Simulation summary

* SnHg3S4 (P-43m), +1% (001) biaxial strain: r2SCAN+SOC effective mass of electrons 0.34 m_0
* Sn2ZnO2Cl2 (C2/m): rev-vdW-DF2 effective mass of electrons 0.44 m_0
* BaZnO2 (barium zinc oxide) (P3121): optB88-vdW effective mass of electrons 0.36 m_0
* C16H22O8 (P-1), at 3 GPa: HSE06+D3(BJ) (remark: doubtful) effective mass of electrons 7.04 m_0
* CB4Cl6O (R3m): r2SCAN+D3(BJ) (remark: doubtful) effective mass of electrons 2.28 m_0
* Sb4N6O (Pnnm): DFT-PBEsol effective mass of electrons 0.27 m_0
* Sn2Cd3SeTe4 (Cm): DFT-PBEsol effective mass of electrons 0.67 m_0
* Kr (krypton) (Fm-3m): DFT (LDA) effective mass of electrons 0.52 m_0; vs measured: Kr (solid, Fm-3m): electron mass 0.5 m_e (from Wannier series of methyl iodide impurity, impurity absorption spectra)
* Ga6P4SbAs (C222): hybrid DFT (HSE06) effective mass of electrons 0.14 m_0
* HP1-silicon(IV) sulfide (P21/c): N12-SX effective mass of electrons 0.64 m_0
* monoclinic benzene (C6H6) (P21/c), +3% biaxial (001) strain at constant perpendicular cell length: rVV10 effective mass of electrons 1.50 m_0
* CdMgSeTe (R3m): DFT (r2SCAN) effective mass of electrons 0.16 m_0